Computed values

With r2SCAN+D4, we obtain for CuThNTe (P4/nmm) an energy of formation of -1.34 eV/atom.
With r2SCAN+rVV10, we obtain for Na2LaBiTe4 (C2) a computed band gap of 1.05 eV.